First-principles data

* ZrC [Fm-3m], dissolved Ge, rich limits set by the pure elements or spontaneous vacancies, ignoring other compounds: optB86b-vdW on r2SCAN geometries (remark: the same calculation in r2SCAN missed its lab check) Q (V_C mechanism, equilibrium, Zr-rich, from the most stable site) 2.96 eV, equilibrium Ea for C-vacancy-assisted diffusion from the ground-state site, C-rich 4.14 eV